First-principles data

compound  case  method  remark  result
a-InZnO (In:Zn = 1:5)  Zn atom (bonded to 4 O; 2.49 Å from the defect) at interstitial H (charge -1; as a hydroxyl; nearest metals Zn at 2.5 Å, Zn at 2.5 Å, Zn at 2.5 Å, Zn at 2.6 Å and Zn at 3.1 Å)  HSE06 on r2SCAN geometries  such values missed their lab check; a learned potential made the glass; it may ionize in a larger cell; metals trap two of the electrons, and in HSE06 such forms are almost never as stable as charge +1  C_Q (e²qQ/h) of ⁶⁷Zn -26.7 MHz
a-GaZnO (Ga:Zn = 1:1)  Zn atom (bonded to 4 O at 1.88 to 2.07 Å), quenched, defect-free, sample ID 7  r2SCAN with semicore states  such values missed their lab check; a learned potential made the glass; the sign means little, as η is near 1  C_Q (e²qQ/h) of ⁶⁷Zn 28.6 MHz
a-GaZnO (Ga:Zn = 1:2)  Zn atom (with a share of the trapped electrons; neighbours O at 1.98, 2.04 and 2.23 Å; nearest metal Zn at 2.34 Å; 4.12 Å from the defect) at interstitial H (charge -1; as a hydroxyl; nearest metals Zn at 2.2 Å, Zn at 2.4 Å, Zn at 2.4 Å, Zn at 2.4 Å and Zn at 2.7 Å)  HSE06 on r2SCAN geometries  such values missed their lab check; a learned potential made the glass; metals trap two of the electrons, and in HSE06 such forms are almost never as stable as charge +1; includes a lasting rearrangement of the glass  C_Q (e²qQ/h) of ⁶⁷Zn 23.5 MHz; quadrupolar asymmetry parameter ηQ 0.88
a-InGaZnO (In:Ga:Zn = 1:1:2)  Zn atom (bonded to 4 O and 1 H; to 4 O without the defect; 1.74 Å from the defect) at an O vacancy holding two H (charge +2; as one H on metal and a hydroxyl; the missing O was bonded to 1 In, 1 Ga and 2 Zn; nearest metals Zn at 2.0 Å, Zn at 2.0 Å, In at 2.2 Å, Ga at 2.4 Å and Zn at 3.4 Å)  DFT (r2SCAN)  such values missed their lab check; a learned potential made the glass  C_Q (e²qQ/h) of ⁶⁷Zn 10.2 MHz; quadrupolar asymmetry parameter ηQ 0.70
a-InZnO (In:Zn = 2:1)  Zn atom (neighbours O at 1.88, 1.91 and 2.01 Å; H at 1.93 Å; nearest metal In at 3.14 Å; 1.93 Å from the defect) at an O vacancy holding one H (charge +1; as H on metal; the missing O was bonded to 3 In and 1 Zn; nearest metals Zn at 2.0 Å, In at 2.1 Å, In at 2.2 Å, In at 2.8 Å and In at 3.5 Å)  DFT (r2SCAN)  such values missed their lab check; a learned potential made the glass; the sign means little, as η is near 1  C_Q (e²qQ/h) of ⁶⁷Zn 34.2 MHz; quadrupolar asymmetry parameter ηQ 0.93
a-GaZnO (Ga:Zn = 1:5)  Zn atom (bonded to 4 O; 2.70 Å from the defect) at interstitial H (charge -1; as H on metal; nearest metals Zn at 1.5 Å, Zn at 2.0 Å, Zn at 2.7 Å, Zn at 2.8 Å and Zn at 3.0 Å)  LAK on r2SCAN geometries  such values missed their lab check; a learned potential made the glass; usually not the lowest form at this charge  C_Q (e²qQ/h) of ⁶⁷Zn 16.7 MHz
amorphous Ga-Zn oxide (Ga:Zn = 5:1)  Zn atom (bonded to 4 O and 1 H; to 6 O without the defect; 2.23 Å from the defect) at an O vacancy holding one H (charge -1; as H on metal; the missing O was bonded to 3 Ga and 1 Zn; nearest metals Ga at 1.6 Å, Ga at 1.7 Å, Ga at 2.3 Å, Zn at 2.6 Å and Ga at 3.4 Å)  DFT (r2SCAN)  such values missed their lab check; a learned potential made the glass; metals trap two of the electrons  C_Q (e²qQ/h) of ⁶⁷Zn 20.5 MHz; quadrupolar asymmetry parameter ηQ 0.22
amorphous In-Ga-Zn oxide (In:Ga:Zn = 2:3:1)  Zn atom (bonded to 4 O and 1 H; to 4 O without the defect; 2.03 Å from the defect) at an O vacancy holding one H (charge +1; as H on metal; the missing O was bonded to 2 Ga and 1 Zn; nearest metals Ga at 1.7 Å, Ga at 1.7 Å, Zn at 2.6 Å, Ga at 3.5 Å and Zn at 3.5 Å)  HSE06 on r2SCAN geometries  such values missed their lab check; a learned potential made the glass; includes a lasting rearrangement of the glass  C_Q (e²qQ/h) of ⁶⁷Zn -17.6 MHz
a-GaZnO (Ga:Zn = 2:1)  Zn atom (neighbours O at 1.95, 1.99, 2.01 and 2.02 Å; nearest metal Zn at 2.94 Å; 2.43 Å from the defect) at interstitial H (charge +1; as a hydroxyl; nearest metals Ga at 2.4 Å, Zn at 2.4 Å, Ga at 2.6 Å, Ga at 3.1 Å and Ga at 3.3 Å)  DFT (r2SCAN)  such values missed their lab check; a learned potential made the glass  C_Q (e²qQ/h) of ⁶⁷Zn 34.8 MHz; quadrupolar asymmetry parameter ηQ 0.27
amorphous InGaZnO4 generated with a cooling rate of 3 K/ps  Zn atom (bonded to 5 O; 3.29 Å from the defect) at an O vacancy with one H 2.4 Å away (charge -1; as H on metal; the missing O was bonded to 2 Ga and 1 Zn; the metals nearest to the vacant site are Zn at 1.4 Å, Ga at 1.4 Å, Ga at 2.0 Å, Zn at 3.4 Å and Zn at 3.7 Å)  DFT (r2SCAN)  such values missed their lab check; a learned potential made the glass; it may ionize in a larger cell; metals trap two of the electrons, and in HSE06 such forms are almost never as stable as charge +1  C_Q (e²qQ/h) of ⁶⁷Zn -32.8 MHz; quadrupolar asymmetry parameter ηQ 0.40
amorphous In-Zn oxide (In:Zn = 1:1)  Zn atom (bonded to 4 O; 3.82 Å from the defect) at an O vacancy holding one H (charge +1; as H on metal; the missing O was bonded to 1 In and 2 Zn; nearest metals Zn at 1.8 Å, Zn at 1.9 Å, In at 2.4 Å, In at 3.4 Å and Zn at 3.5 Å)  DFT (r2SCAN)  such values missed their lab check; a learned potential made the glass  C_Q (e²qQ/h) of ⁶⁷Zn 17.3 MHz; quadrupolar asymmetry parameter ηQ 0.58
amorphous In-Ga-Zn oxide (In:Ga:Zn = 1:1:4)  Zn atom (bonded to 4 O; to 5 O without the defect; 2.57 Å from the defect) at an O vacancy holding two H (charge 0; as two H on metals; the missing O was bonded to 1 In, 1 Ga and 2 Zn; nearest metals Ga at 1.8 Å, Zn at 2.1 Å, In at 2.4 Å, Zn at 2.6 Å and Ga at 3.3 Å)  LAK on r2SCAN geometries  such values missed their lab check; a learned potential made the glass  C_Q (e²qQ/h) of ⁶⁷Zn 20.9 MHz
a-InGaZnO (In:Ga:Zn = 2:1:2)  Zn atom (bonded to 4 O; 3.95 Å from the defect) at an O vacancy holding one H (charge -1; as H on metal; the missing O was bonded to 1 In, 1 Ga and 1 Zn; nearest metals Ga at 1.5 Å, Zn at 1.9 Å, In at 2.0 Å, Zn at 3.4 Å and Zn at 3.7 Å)  DFT (r2SCAN)  such values missed their lab check; a learned potential made the glass; it may ionize in a larger cell; metals trap two of the electrons, and in HSE06 such forms are almost never as stable as charge +1  C_Q (e²qQ/h) of ⁶⁷Zn -24.7 MHz; quadrupolar asymmetry parameter ηQ 0.36
amorphous In-Zn oxide (In:Zn = 1:2)  Zn atom (with a share of the trapped electrons; neighbours O at 1.87, 1.89 and 1.89 Å; nearest metal Zn at 2.91 Å; 2.4 Å from the defect) at an O vacancy (charge 0; the missing O was bonded to 2 In and 2 Zn; nearest metals In at 1.5 Å, Zn at 1.9 Å, Zn at 2.4 Å, In at 2.5 Å and Zn at 2.9 Å)  HSE06 on r2SCAN geometries  such values missed their lab check; a learned potential made the glass; includes a lasting rearrangement of the glass  C_Q (e²qQ/h) of ⁶⁷Zn 51.8 MHz; quadrupolar asymmetry parameter ηQ 0.17
a-InGaZnO (In:Ga:Zn = 5:1:6)  Zn atom (bonded to 4 O at 1.94 to 2.12 Å), quenched, defect-free, sample ID 6  r2SCAN with semicore states  such values missed their lab check; a learned potential made the glass  C_Q (e²qQ/h) of ⁶⁷Zn 19.6 MHz
a-InGaZnO (In:Ga:Zn = 1:2:1)  Zn atom (bonded to 4 O at 2.00 to 2.05 Å), quenched, defect-free, sample ID 7  LAK on r2SCAN geometries  such values missed their lab check; a learned potential made the glass  C_Q (e²qQ/h) of ⁶⁷Zn 10.3 MHz
a-InZnO (In:Zn = 1:3)  Zn atom (bonded to 4 O; 3.86 Å from the defect) at an O vacancy with one H 2.1 Å away (charge -1; as H on metal; the missing O was bonded to 2 In and 2 Zn; the metals nearest to the vacant site are Zn at 1.7 Å, In at 2.0 Å, Zn at 2.3 Å, In at 2.6 Å and Zn at 2.6 Å)  HSE06 on r2SCAN geometries  such values missed their lab check; a learned potential made the glass; it may ionize in a larger cell; metals trap two of the electrons, and in HSE06 such forms are almost never as stable as charge +1  C_Q (e²qQ/h) of ⁶⁷Zn 14.6 MHz
a-InGaZnO (In:Ga:Zn = 2:1:3)  Zn atom (bonded to 4 O at 1.87 to 2.30 Å), quenched, defect-free, sample ID 5  LAK on r2SCAN geometries  such values missed their lab check; a learned potential made the glass  C_Q (e²qQ/h) of ⁶⁷Zn 37.8 MHz
a-InGaZnO (In:Ga:Zn = 3:2:1)  Zn atom (bonded to 4 O; 2.45 Å from the defect) at interstitial H (charge -1; as a hydroxyl; nearest metals In at 2.4 Å, Zn at 2.4 Å, In at 2.5 Å, Ga at 2.6 Å and In at 3.1 Å)  DFT (r2SCAN)  such values missed their lab check; a learned potential made the glass; metals trap two of the electrons, and in HSE06 such forms are almost never as stable as charge +1  C_Q (e²qQ/h) of ⁶⁷Zn -22.8 MHz; quadrupolar asymmetry parameter ηQ 0.81
a-InGaZnO (In:Ga:Zn = 1:3:2)  Zn atom (bonded to 5 O at 2.03 to 2.19 Å), quenched, defect-free, sample ID 8  LAK on r2SCAN geometries  such values missed their lab check; a learned potential made the glass  C_Q (e²qQ/h) of ⁶⁷Zn 28.8 MHz
amorphous In-Ga-Zn oxide (In:Ga:Zn = 5:1:3)  Zn atom (bonded to 5 O; 3.35 Å from the defect) at an O vacancy (charge 0; the missing O was bonded to 1 In, 1 Ga and 1 Zn; nearest metals Ga at 1.4 Å, Zn at 1.6 Å, In at 2.1 Å, Zn at 3.3 Å and Zn at 3.4 Å)  DFT (r2SCAN)  such values missed their lab check; a learned potential made the glass  C_Q (e²qQ/h) of ⁶⁷Zn 13.4 MHz; quadrupolar asymmetry parameter ηQ 0.74
a-InGaZnO (In:Ga:Zn = 1:3:6)  Zn atom (bonded to 4 O; 3.61 Å from the defect) at an O vacancy with one H 2.4 Å away (charge -1; as H on metal; the missing O was bonded to 2 In, 1 Ga and 1 Zn; the metals nearest to the vacant site are In at 1.7 Å, Ga at 1.9 Å, Zn at 2.3 Å, In at 2.6 Å and Zn at 3.4 Å)  LAK on r2SCAN geometries  such values missed their lab check; a learned potential made the glass; it may ionize in a larger cell; metals trap two of the electrons, and in HSE06 such forms are almost never as stable as charge +1  C_Q (e²qQ/h) of ⁶⁷Zn -26.7 MHz